- HfZrTi2O8 (space group Cm): MACE-MPA-0+D3(BJ) (machine-learned potential) enthalpy of mixing ΔH_mix from the C2/m end members ZrTiO4 and HfTiO4 0.481 meV per atom